First-principles data

## In5Bi2 [C2/m]
r2SCAN+rVV10 results
magnetic moment per atom: 0.00 μ_B/atom

## K2MnF8 [Pnma]
r2SCAN+rVV10 results
remark: the magnetic order is undecided
magnetic moment per atom: 0.09 μ_B/atom

## mercury gallium telluride (HgGa2Te4) [I-42m, no. 121]
r2SCAN+rVV10 results
magnetic moment per atom: 0.00 μ_B/atom

## Ta3GaSi [Cmmm, no. 65]
r²SCAN results
magnetic moment per atom: 0.00 μ_B/atom

## Pt2Cu [Pnma, no. 62]
r²SCAN results
magnetic moment per atom: 0.00 μ_B/atom

## CaAl2Ge2O8 [P-3, no. 147]
HSE results
magnetic moment per atom: 0.00 μ_B/atom

## CaCdSb2 [Pnma, no. 62]
r2SCAN+rVV10 results
magnetic moment per atom: 0.00 μ_B/atom

## NaC5H2O5N3·2H2O [P-1]
HSE results
magnetic moment per atom: 0.00 μ_B/atom

## Ni6Sn2B [Fm-3m, no. 225]
r2SCAN+rVV10 results
magnetic moment per atom: 0.00 μ_B/atom

## Zn2VO4 [Imma, no. 74]
r²SCAN results
magnetic moment per atom: 0.00 μ_B/atom

## Cr4Sn3Ru(PO4)8 [Cm, no. 8]
r2SCAN+U results
remark: the magnetic order is undecided
magnetic moment per atom: 0.29 μ_B/atom

## La16Pd15GeSb32 [I-42m, no. 121]
r²SCAN results
magnetic moment per atom: 0.00 μ_B/atom

## Mg3Ni2Si2 [Immm, no. 71]
r²SCAN results
magnetic moment per atom: 0.00 μ_B/atom

## Pb3Te2Br2 [R-3m]
vdW-DF-cx results
magnetic moment per atom: 0.00 μ_B/atom

## Ca5ZnO6 [P4/mmm, no. 123]
r²SCAN results
magnetic moment per atom: 0.00 μ_B/atom

## ScAu2Al [Fm-3m, no. 225]
r2SCAN+rVV10 results
magnetic moment per atom: 0.00 μ_B/atom